First-principles data

At the r2SCAN+rVV10 level, Li2Pb2S3 in C2/m shows a shear modulus G of 20 GPa and a Young's modulus E of 50 GPa.